| crystal | space group | functional | result |
|---|---|---|---|
| C₁₂H₁₂N₄S₂ | P2₁/c | DFT-HSE06 | computed least direct gap 3.89 eV; computed band gap with spin-orbit coupling 3.80 eV |
| Cd2Zn2Te3Se | C2 | GW (G0W0 from r2SCAN) | computed least direct gap 1.98 eV; quasiparticle weight at valence top 0.78; quasiparticle weight at conduction bottom 0.80; computed band gap with spin-orbit coupling 1.77 eV; computed least direct gap with spin-orbit coupling 1.77 eV |
| BaMg₂F₆ | P4/mmm | DFT-HSE06 | computed least direct gap 9.52 eV; computed band gap with spin-orbit coupling 9.37 eV |
| Ga₂CrNpO₈ | Cmmm | DFT-HSE06 | computed least direct gap 2.46 eV |